Simulation summary

According to GW (G0W0 from r2SCAN), orthorhombic La4PdO8 (space group Cmmm) has a calculated lowest direct bandgap of 3.177 eV. At the HSE06 level, monoclinic C4H7I2NS2 (space group Cc) (uniaxially strained by +1.6% along [010]) shows a calculated lowest direct bandgap of 3.250 eV. According to HSE06, orthorhombic Ca2CdPSb (space group Cmc21) has a calculated lowest direct bandgap of 1.401 eV. At the HSE06 level, rhombohedral SnGeSc4Te8 (space group R3m) shows a calculated lowest direct bandgap of 1.205 eV and a mh* (harmonic average over directions) of 0.760 mₑ.